Within transition-state theory on rev-vdW-DF2//r2SCAN+rVV10, the reaction Mo(PhEt)2 → Mo(PhEt)* + PhEt (Mo(PhEt)2 = bis(ethylbenzene)molybdenum) on a-HfO2 with an OH site density of 6.7 sites/nm² (lateral cell area 1.19 nm², under 10 Pa of gas) (remark: this method missed its lab check on sticking probabilities; a lower path may exist; an approximate top, which may be no true saddle; crowded by its periodic images; its electronic state is in doubt; one patch of a glass that a learned potential made; the saddle covers only part of the step; with estimated vibrations) is found to have a Arrhenius activation energy of the reaction from the adsorbed state (250 °C) of 2.17 eV, a log10 of the rate constant of the reaction from the adsorbed state in s⁻¹ (250 °C) of -9.0, a log10 of the reverse rate constant in s⁻¹ (250 °C) of 4.1 and a log10 of the reaction probability per collision (250 °C) of -16.9.
The reaction [C8H17O3P]H* + Ru(EtCp)2 → [C8H17O3P]Ru(EtCp)* + EtCpH (Ru(EtCp)2 = bis(ethylcyclopentadienyl)ruthenium) at a full inhibitor layer of octylphosphonic acid (bound by OctPO3H2 + OH* → PC8H18O3* + H2O; 4.1 per nm²) on a-SiO2 with an OH site density of 4.1 sites/nm² (lateral cell area 1.45 nm², under 10 Pa of gas) was studied in transition-state theory on rev-vdW-DF2//r2SCAN+rVV10 (remark: not checked against measurements; from a constrained structure, not a true saddle; one patch of a glass that a learned potential made; the slab has a lower form; with estimated vibrations), where its Arrhenius activation energy of the reaction from the adsorbed state (250 °C) equals 5.64 eV, its log10 of the rate constant of the reaction from the adsorbed state in s⁻¹ (250 °C) equals -43.3 and its log10 of the reaction probability per collision (250 °C) equals -57.1.
Within transition-state theory on rev-vdW-DF2//r2SCAN+rVV10, the reaction HfCl4 → HfCl3* + Cl* at a full inhibitor layer of 1-octanethiol (bound by OctSH → C8H17S* + ½ H2; 5.7 per nm²), less one molecule per cell, on clean Ru(0001) (lateral cell area 1.57 nm², under 10 Pa of gas) (remark: not checked against measurements; from a constrained structure, not a true saddle; the reference layer relaxed to a lower form; the top may be a constrained point on the way into the layer; with estimated vibrations) is found to have a Arrhenius activation energy of the reaction from the adsorbed state (250 °C) of 1.50 eV, a log10 of the rate constant of the reaction from the adsorbed state in s⁻¹ (250 °C) of -2.4, a log10 of the reverse rate constant in s⁻¹ (250 °C) of -8.9 and a log10 of the reaction probability per collision (250 °C) of -16.9.
The reaction Ru(tmm)(CO)3 → Ru(tmm)(CO)2* + CO* (Ru(tmm)(CO)3 = tricarbonyl(trimethylenemethane)ruthenium) at a full inhibitor layer of imidazole (bound by imidazole → C3H3N2* + ½ H2; 6.1 per nm²) on clean Cu(111) (lateral cell area 1.48 nm², under 10 Pa of gas) was studied in transition-state theory on r2SCAN+rVV10 (remark: not checked against measurements; a higher saddle may lie on the way; a surface atom is drawn up, over an unknown barrier; from a constrained structure, not a true saddle; with estimated vibrations), where its Arrhenius activation energy of the reaction from the adsorbed state (250 °C) equals 2.74 eV, its log10 of the prefactor of the reaction from the adsorbed state in s⁻¹ (250 °C) equals 12.6, its log10 of the rate constant of the reaction from the adsorbed state in s⁻¹ (250 °C) equals -13.8 and its log10 of the forward rate per site in s⁻¹, ignoring the reverse reaction (250 °C) equals -23.9.
The reaction [CH3O3S]* + Ru(tmm)(CO)3 → [CH3O3S]Ru(tmm)(CO)2* + CO (Ru(tmm)(CO)3 = tricarbonyl(trimethylenemethane)ruthenium) at a full inhibitor layer of methanesulfonic acid (bound by MeSO3H → CH3SO3* + ½ H2; 5.6 per nm²), less one molecule per cell, on pristine TiN(100) (lateral cell area 1.78 nm², under 10 Pa of gas) was studied in transition-state theory on rev-vdW-DF2//r2SCAN+rVV10 (remark: not checked against measurements; from a constrained structure, not a true saddle; its electronic state is in doubt; with estimated vibrations), where its Arrhenius activation energy of the reaction from the adsorbed state (250 °C) equals 1.98 eV, its log10 of the rate constant of the reaction from the adsorbed state in s⁻¹ (250 °C) equals -7.7, its log10 of the reverse rate constant in s⁻¹ (250 °C) equals 2.5 and its log10 of the reaction probability per collision (250 °C) equals -20.0.
The reaction HfCl4 → HfCl3* + Cl* at a full inhibitor layer of imidazole (bound by imidazole → C3H3N2* + ½ H2; 6.1 per nm²), less one molecule per cell, on clean W(110) (lateral cell area 1.48 nm², under 10 Pa of gas) was studied in transition-state theory on rev-vdW-DF2//r2SCAN+rVV10 (remark: not checked against measurements; an unconfirmed saddle; the inhibitors move aside, over an unknown barrier; with estimated vibrations), where its Arrhenius activation energy of the reaction from the adsorbed state (250 °C) equals 0.23 eV, its log10 of the rate constant of the reaction from the adsorbed state in s⁻¹ (250 °C) equals 10.9, its log10 of the reverse rate constant in s⁻¹ (250 °C) equals 9.8 and its log10 of the forward rate per site in s⁻¹, ignoring the reverse reaction (250 °C) equals 4.1.
The reaction N-H* + Si(NCO)4 → N-Si(NCO)3* + HNCO on amorphous Si3N4 surface with 4.3 NH2 nm⁻² and 4.3 NH nm⁻² (lateral cell area 1.16 nm², under 10 Pa of gas) was studied in transition-state theory on r2SCAN+rVV10 (remark: this method missed its lab check on sticking probabilities; its edge-sharing tetrahedra may be unusually reactive; one patch of a glass that a learned potential made; the slab has a lower form), where its Arrhenius activation energy of the reaction from the adsorbed state (250 °C) equals 0.41 eV, its log10 of the prefactor of the reaction from the adsorbed state in s⁻¹ (250 °C) equals 11.1, its log10 of the rate constant of the reaction from the adsorbed state in s⁻¹ (250 °C) equals 7.2, its log10 of the reverse rate constant in s⁻¹ (250 °C) equals 2.9 and its log10 of the reaction probability per collision (250 °C) equals -3.8.
The reaction Ru(EtCp)* + H2 → RuH(EtCp)* + H* (with that H on an atom that held the fragment) on amorphous MoO3 with 4.1 OH per nm² (a model of molybdenum's native oxide), carrying the product of O-H* + Ru(EtCp)(NC4H4) → O-Ru(EtCp)* + pyrrole (lateral cell area 1.46 nm², under 10 Pa of gas) was studied in transition-state theory on r2SCAN+rVV10 (remark: not checked against measurements; from a constrained structure, not a true saddle; one patch of a glass that a learned potential made; the precursor's own reaction is doubtful; with estimated vibrations), where its Arrhenius activation energy of the reaction from the adsorbed state (250 °C) equals 0.81 eV, its log10 of the prefactor of the reaction from the adsorbed state in s⁻¹ (250 °C) equals 10.9, its log10 of the rate constant of the reaction from the adsorbed state in s⁻¹ (250 °C) equals 3.2, its log10 of the reverse rate constant in s⁻¹ (250 °C) equals 4.1 and its log10 of the forward rate per site in s⁻¹, ignoring the reverse reaction (250 °C) equals -4.2.
The reaction MoCl5 → MoCl4* + Cl* at a full inhibitor layer of butylphosphonic acid (bound by BuPO3H2 → PC4H10O3* + ½ H2; 5.2 per nm²), less one molecule per cell, on pristine cubic TaN(100), distorted (lateral cell area 1.54 nm², under 10 Pa of gas) was studied in transition-state theory on rev-vdW-DF2//r2SCAN+rVV10 (remark: not checked against measurements; each molecule is taken to wait as the bound ion; from a constrained structure, not a true saddle; the adsorbed precursor is ionized, so this holds only at about one per cell; the ideal slab's distortion is peculiar to this cell; the reference layer relaxed to a lower form; the top may be a constrained point on the way into the layer; with estimated vibrations), where its Arrhenius activation energy of the reaction from the adsorbed state (400 °C) equals 1.37 eV and its log10 of the rate constant of the reaction from the adsorbed state in s⁻¹ (400 °C) equals 0.2.